Simulation summary

compound	case	functional	remark	result
an O vacancy near the interface of amorphous Al2O3 on β-Ga2O3(-201)	6.0 Å into the β-Ga2O3 from interface 2, total charge +1, reaction: H in the O vacancy → the vacancy + H on a nearby anion	HISS + transition-state theory with a kT/h prefactor	one path at one site in one model; not checked against measurements	log10 of the zero-point-corrected forward rate per second (at 125 °C) -13.3; log10 of the zero-point-corrected forward rate per second (at 400 °C) -2.4; log10 of the zero-point-corrected reverse rate per second (at 125 °C) 2.7; log10 of the zero-point-corrected reverse rate per second (at 400 °C) 7.1
interfacial Si dangling bond with two Si and one Ge neighbours at HfO$_2$/SiO$_2$ on Si$_{0.5}$Ge$_{0.5}$(001) coherently strained to Si	0.6 Å into the Si0.5Ge0.5 from interface 4, the lower (001) face of Si0.5Ge0.5 against SiO2, total charge +1, reaction: Si-H + H in a bond of the channel → bare Si + H2	HSE06 + transition-state theory with a kT/h prefactor	one path at one site in one model; this method missed its lab check	log10 of the zero-point-corrected forward rate per second (at 125 °C) 4.6; log10 of the zero-point-corrected forward rate per second (at 400 °C) 8.3; log10 of the zero-point-corrected reverse rate per second (at 125 °C) 9.0; log10 of the zero-point-corrected reverse rate per second (at 400 °C) 10.8
Si dangling bond with three Si back-bonds near the SiO$_2$/Si$_{0.75}$Ge$_{0.25}$(001) interface, the Si$_{0.75}$Ge$_{0.25}$ strained to Si	0.8 Å into the Si0.75Ge0.25 from interface 2, total charge 0, reaction: Si-H + NH3 → Si-NH2 + H2	HSE06 + transition-state theory with a kT/h prefactor	one path at one site in one model; not checked against measurements	log10 of the zero-point-corrected forward rate per second (at 125 °C) 2.4; log10 of the zero-point-corrected forward rate per second (at 400 °C) 6.9; log10 of the zero-point-corrected reverse rate per second (at 125 °C) 1.8; log10 of the zero-point-corrected reverse rate per second (at 400 °C) 6.6
threefold-coordinated C adatom atop a second-layer C, bonded to three Si and carrying a dangling bond, near the nitridated SiO$_2$/4H-SiC interface on the polar faces	0.5 Å into the amorphous SiO2 from interface 1, the Si face, (0001), of 4H-SiC against nitrided SiO2, total charge +1, reaction: C-H → bare C + H in a nearby bond	HSE06 + transition-state theory with a kT/h prefactor	one path at one site in one model; a route with other bond changes is lower; the bonds that change differ from those named; an end point may not be fully relaxed; more than one step, with one saddle converged; this method missed its lab check	log10 of the zero-point-corrected forward rate per second (at 125 °C) -17.5; log10 of the zero-point-corrected forward rate per second (at 400 °C) -4.9
Ge dangling bond bonded to two Si atoms and one Ge atom near the interface between SiO$_2$ and fully relaxed Si$_{0.25}$Ge$_{0.75}$(001)	0.9 Å into the Si0.25Ge0.75 from interface 1, total charge 0, reaction: Ge-H + H′2 → Ge-H′ + HH′	r²SCAN+rVV10 + transition-state theory with a kT/h prefactor	one path at one site in one model; the same calculation in HSE06 missed its lab check	log10 of the zero-point-corrected forward rate per second (at 125 °C) -24.2; log10 of the zero-point-corrected forward rate per second (at 400 °C) -8.8
regular Si-O bond near the interface of nitrided SiO$_2$ on the Si(001) surface	0.9 Å into the amorphous SiO2 from interface 1, total charge 0, reaction: among the atoms of Si-O + HF, a step that breaks F-H and forms Si-F and O-H	r²SCAN + transition-state theory with a kT/h prefactor	one path at one site in one model; a more direct path may be much lower; not checked against measurements	log10 of the zero-point-corrected forward rate per second (at 125 °C) -8.0; log10 of the zero-point-corrected forward rate per second (at 400 °C) 0.8; log10 of the zero-point-corrected reverse rate per second (at 125 °C) 5.2; log10 of the zero-point-corrected reverse rate per second (at 400 °C) 8.6
As dangling bond, one As, one Ga and one In backbond, near the Al$_2$O$_3$/In$_{0.5}$Ga$_{0.5}$As(001) interface with As-terminated In$_{0.5}$Ga$_{0.5}$As	1.3 Å into the In0.5Ga0.5As from interface 1, the upper As-terminated (001) face of In0.5Ga0.5As against Al2O3, total charge 0, reaction: As-H + NH3 → As-NH2 + H2	HSE06 + transition-state theory with a kT/h prefactor	one path at one site in one model; may include a change elsewhere in the stack; not checked against measurements	log10 of the zero-point-corrected forward rate per second (at 125 °C) -13.8; log10 of the zero-point-corrected forward rate per second (at 400 °C) -2.7; log10 of the zero-point-corrected reverse rate per second (at 125 °C) -1.1; log10 of the zero-point-corrected reverse rate per second (at 400 °C) 4.8
a regular Hf-O bond near the interface of orthorhombic Hf0.5Zr0.5O2(100) on amorphous Al2O3	0.0 Å into the amorphous Al2O3 from interface 1, total charge 0, reaction: among the atoms of Hf-O + H2, a step that breaks Hf-O and H-H and forms Zr-H, Al-H and O-H	r²SCAN+rVV10 + transition-state theory with a kT/h prefactor	one path at one site in one model; a more direct path may be much lower; more than one step, with one saddle converged; not checked against measurements	log10 of the zero-point-corrected forward rate per second (at 125 °C) -13.2; log10 of the zero-point-corrected forward rate per second (at 400 °C) -2.3; log10 of the zero-point-corrected reverse rate per second (at 125 °C) -3.3; log10 of the zero-point-corrected reverse rate per second (at 400 °C) 3.6
oxygen vacancy near the interface between a HfO$_2$/SiO$_2$ stack and Si$_{0.75}$Ge$_{0.25}$(001) strained to the silicon lattice	0.7 Å into the amorphous SiO2 from interface 1, the upper (001) face of Si0.75Ge0.25 against SiO2, total charge 0, reaction: Si-Si + HF → Si-F + H-Si	HSE06 + transition-state theory with a kT/h prefactor	one path at one site in one model; not checked against measurements	log10 of the zero-point-corrected forward rate per second (at 125 °C) -0.7; log10 of the zero-point-corrected forward rate per second (at 400 °C) 5.1
an O dangling bond (backed by one Ge) near the interface of GeO2 on Ge(110)	1.8 Å into the amorphous GeO2 from interface 1, total charge 0, reaction: O-H → bare O + H in a nearby bond	r²SCAN + transition-state theory with a kT/h prefactor	one path at one site in one model; not checked against measurements	log10 of the zero-point-corrected forward rate per second (at 125 °C) -21.2; log10 of the zero-point-corrected forward rate per second (at 400 °C) -7.0; log10 of the zero-point-corrected reverse rate per second (at 125 °C) 3.3; log10 of the zero-point-corrected reverse rate per second (at 400 °C) 7.5
dangling orbital on indium coordinated by two P and one O in the vicinity of the interface that Al$_2$O$_3$ forms with the In-terminated (001) surface of InP	0.4 Å into the InP from interface 2, the lower cation-terminated (001) face of InP against Al2O3, total charge 0, reaction: In-H + H′2 → In-H′ + HH′	HISS + transition-state theory with a kT/h prefactor	one path at one site in one model; not checked against measurements	log10 of the zero-point-corrected forward rate per second (at 125 °C) 3.4; log10 of the zero-point-corrected forward rate per second (at 400 °C) 7.5
vacant O site near the boundary between Al$_2$O$_3$ and Al$_{0.25}$Ga$_{0.75}$N(0001)	1.7 Å into the amorphous Al2O3 from interface 2, the N face, (000-1), of Al0.25Ga0.75N against Al2O3, total charge +1, reaction: H in the O vacancy → the vacancy + H on a nearby anion	r²SCAN + transition-state theory with a kT/h prefactor	one path at one site in one model; a higher saddle may be missing; not checked against measurements	log10 of the zero-point-corrected forward rate per second (at 125 °C) -30.7; log10 of the zero-point-corrected forward rate per second (at 400 °C) -12.7